sodium lithium manganese oxide NaLi$_{2}$Mn$_{6}$O$_{12}$ in P$\bar{3}$ / PBE+U / atomic volume: 10.1 A^3/atom
MgCu2 in I4/mmm, +1.5% uniaxial strain along [100] / WC (remark: doubtful) / E$_{strained}$ − E$_{unstrained}$: -0.431 meV/atom
Ca$_{3}$VCAs$_{2}$ in P$\bar{6}$m2 / PBE / calculated E$_{g}$: 0.00 eV
cesium fluorosilicate (Cs$_{2}$SiF$_{6}$) in Fm$\bar{3}$m, +1% uniaxial strain along [111] / r2SCAN+D3(BJ) / ε(0): 4.7
hafnium niobium oxide HfNb$_{3}$O$_{8}$ in C2/m / LAK / density of electronic states g(E) within roughly 0.4 eV on either side of the Fermi level: 0.515 states/eV per atom
zirconium tin carbide ZrSn$_{3}$C$_{4}$ in Pm, at 3 GPa / PET-OMat-S (machine-learned potential) / atomic volume: 15.6 A^3/atom
TiSn$_{2}$S$_{2}$Se$_{4}$ in P3m1, +2% uniaxial strain along [11-20], other dimensions held / HSEsol (remark: doubtful: the step to a band edge, which was taken from another method's bands, may not hold here) / calculated minimum vertical band gap: 0.804 eV
BaPbFeBiO$_{6}$ in F$\bar{4}$3m, no spin / r2SCAN (remark: doubtful: it includes the strain energy of another functional's geometry) / energy relative to the ferromagnetically initialized state: 1967 meV per Fe atom
Pt4GeSi3 in Pm, -0.8% uniaxial strain along [010] / PBE / density of electronic states g(E) within roughly 0.2 eV on either side of the Fermi level: 0.248 states/eV per atom / E$_{strained}$ − E$_{unstrained}$: 0.378 meV/atom / tension-positive uniaxial stress: -0.943 GPa
PtNi$_{4}$Al$_{5}$ intermetallic in P4/mmm / r2SCAN / ΔH$_{f}$: -0.75 eV per atom
silver antimonide Ag$_{3}$Sb in Pmm2, +1% biaxial strain in the (001) plane / PBE / density of electronic states g(E) within roughly 0.2 eV on either side of the Fermi level: 0.277 states/eV per atom
NiIr intermetallic in Pm$\bar{3}$m, at 1.5 GPa / r2SCAN / density of electronic states g(E) within roughly 0.2 eV on either side of the Fermi level: 1.049 states/eV per atom / Fermi velocity averaged over the Fermi surface: 4.427 10⁵ m/s
ZrVSb$_{2}$Cl$_{2}$, nanosheet / revPBE (remark: doubtful) / vacuum work function: 4.36 eV
Ni$_{3}$Cu$_{3}$Sn$_{2}$ intermetallic in Amm2, +0.75% biaxial strain in the (001) plane / MACE-MPA-0 (machine-learned potential) / E$_{strained}$ − E$_{unstrained}$: 0.898 meV/atom / half-trace of the in-plane stress tensor (compression negative): 1.394 GPa
ordered Hf$_{0.25}$Zr$_{0.5}$Ti$_{0.25}$O$_{2}$ in C222, -3% biaxial strain in the (001) plane, other dimensions held / GW (G₀W₀@PBE) / calculated minimum vertical band gap: 4.911 eV
ordered Hf$_{0.5}$Ti$_{0.5}$O$_{2}$ in I4$_{1}$/amd / PBE / ε(0): 28.3; vs observed: Hf0.5Ti0.5O2 (phase not stated): static permittivity 34.6 (ceramic, furnace-cooled (low) form)